First-principles data

Task: estimate the LDA+U result for Ce(W) in tetragonal WO₃ in P4/ncc (25% Ce).
Answer: calculated widest DOS gap near the Fermi level EF 0.651 eV and calculated energy of the lowest unoccupied state relative to the highest occupied state 0.000 eV
When undoped WO3 (P21/c) is measured, the band gap is 2.8 eV (approximate).

Q: What does SCAN+rVV10 give for tetragonal Pd₃Mo₂ in I4/mmm (remark: doubtful: it includes the strain energy of another functional's geometry)?
A: The formation energy per atom is 0.0 eV atom⁻¹.

Q: What does DFT-PBEsol give for the (100) surface of BeCd2SeTe2 in I-4m2 (8.5 Å film)?
A: The electron affinity χ is 3.8 eV.

Task: estimate the DFT-r2SCAN result for neutral V(Mg) in orthorhombic FeMg₂O₄ in Fddd (28-atom cell, from the pure elements) (remark: doubtful).
Answer: ΔEf 6.9 eV

Task: estimate the DFT-HSE06 result for P substituting for S (next to 1 Nb and 2 Ta) in TaNb2WS8 in Pmm2 (1 in 16) (remark: doubtful: it includes the strain energy of another functional's geometry).
Answer: ΔE_sub 2.1 eV

Task: estimate the DFT-HSE06 result for a (112̄0) slab of rhombohedral YLaPS in R3m (4.0 Å film) (remark: doubtful: it includes the strain energy of another functional's geometry).
Answer: specific surface energy 1.1 J/m^2

Task: estimate the r2SCAN+D3(BJ)-ATM result for a (112̄0) slab of rhombohedral BiSrO₃ in R3̄ (6.1 Å film).
Answer: specific surface energy 0.8 J/m^2

Task: estimate the DFT-HSE06 result for NbPd6Zn in P4/mmm.
Answer: calculated energy band gap 0.0 eV